Computed values

## amorphous Ru$_{46}$W$_{28}$N$_{26}$ with one W atom replaced by Zr, site average
PBEsol on r2SCAN geometries results
remark: not checked against measurements; a learned potential made the glass; only 2 sites gave a value; sites were chosen for an easy hop of the host's atom
binding energy of the solute–V_W pair at neighbouring sites (positive = bound): -0.17 eV
barrier to jump into a neighbouring W vacancy: 0.67 eV
activation energy offset from tungsten self-diffusion by vacancy hopping (migration energy difference minus vacancy binding energy): -0.45 eV

## outward N diffusion at Ti$_{5}$Si$_{3}$(0001) (Si/Ti termination), subsurface (up to 2.15 Å deep) → surface, most stable site of each, for the weakest-bound N at 4.2 atoms/nm² (2/cell), others still adsorbed
rev-vdW-DF2 + harmonic transition-state theory results
remark: not checked against measurements; a whole plane shifted sideways, so it may depend on the slab's size; a lower route may have been missed; rough, as the saddle is mainly a motion of other atoms
decadic logarithm of the 200 °C rate coefficient in s⁻¹: -19.1
decadic logarithm of the 300 °C rate coefficient in s⁻¹: -13.5
decadic logarithm of the 400 °C rate coefficient in s⁻¹: -9.5

## diamond cubic Si, C–S complex (C$_\text{Si}$–S$_\text{Si}$), overall spin moment 1 μB when the defect charge is +1, 0 μB when it is 0
HISS results
remark: such values missed their lab check
structural relaxation energy of the q = +1 state from the atomic positions of the q = 0 state: 0.16 eV
Huang–Rhys factor in charge state +1, starting from the geometry of charge state 0: 4.1
effective phonon energy at charge +1, +1/0 configuration coordinate: 38 meV
structural relaxation energy of the q = 0 state from the atomic positions of the q = +1 state: 0.16 eV
Huang–Rhys factor in charge state 0, starting from the geometry of charge state +1: 3.9
effective phonon energy at charge 0, +1/0 configuration coordinate: 41 meV

## zinc-blende AlAs [F$\bar{4}$3m], Te–H complex (Te$_\text{As}$–H$_\text{i}$), lowest-energy configuration for each charge state
DFT-r2SCAN results
remark: not checked against measurements
principal value of the isotropic elastic dipole tensor, P, for q = 0 (positive = expansive): 5.9 eV

## C [Fd$\bar{3}$m], substitutional Nb atom (Nb$_\text{C}$), charge -1, spin 1, about Td symmetry, nucleus: C with 4 C at 1.54 to 1.56 Å, 2.96 Å from the atom with the most spin, mean of 12 alike
DFT-HSE06 results
isotropic HFCC for ¹³C: 1.35 MHz
dipolar ¹³C hyperfine coupling constant T (A∥ = a$_{iso}$ + 2T): 0.59 MHz
spin density integrated over the atom's Voronoi cell: 0.007 electrons
spin-up minus spin-down p occupation in the atom's PAW sphere: -0.001 electrons

## Mo(CO)6 adsorbed on aminated monoclinic HfO2(001), with 3.8 bridging NH2 and 3.8 bridging OH per nm², coverage 0.95 per nm², intact
r2SCAN+rVV10 results
remark: the surface is metastable, as it has a lower form
E$_{def}$(surface): 0.02 eV
molecular deformation energy on adsorption: 0.01 eV
interaction energy between the distorted adsorbate and distorted surface: -0.67 eV
nonlocal vdW term of the adsorption energy: -0.46 eV

## reaction (Cp)* → cyclo[CCHCHCHCH]* + H* on Al/Cu-terminated η2-CuAl(001) (axes b < c < a)
rev-vdW-DF2 results
length of the breaking C-H bond in the transition state: 1.66 Å
modulus of the imaginary harmonic frequency of the transition structure on a rigid slab: 1067 cm⁻¹
net atomic Bader charges summed over the adsorbate in the transition state: -1.29 e
ZPE correction to the forward barrier: -0.20 eV

## Mo(110)/w-Al$_{0.67}$Sc$_{0.33}$N(0001)/Mo(110) capacitor in short circuit, 8 cation planes thick, ordered alloy with zigzag chains of the rarer cation, at -2% biaxial strain, bcc Mo strained to fit the film, abrupt single-domain model, at the interface that the polarization points toward
r2SCAN+rVV10 results
remark: not checked against measurements; the electrode is strained by up to 6.3%
surface density of contacts between the film's N and the electrode's Mo: 1.3 per nm²
min. contact length (film N to electrode Mo): 2.54 Å
mean interfacial bond length between film N and electrode Mo: 2.54 Å
surface density of contacts between the film's Al and the electrode's Mo: 17.6 per nm²
min. contact length (film Al to electrode Mo): 2.75 Å
mean interfacial bond length between film Al and electrode Mo: 2.98 Å